Simulation summary

Task: estimate the DFT-PBEsol result for Hf₂TaC₃ (No. 71).
Answer: formation energy per atom -1.0 eV/atom

Task: estimate the DFT-PBE result for ZrOS (No. 119) (remark: doubtful: it includes the strain energy of another functional's geometry).
Answer: formation energy per atom -1.9 eV/atom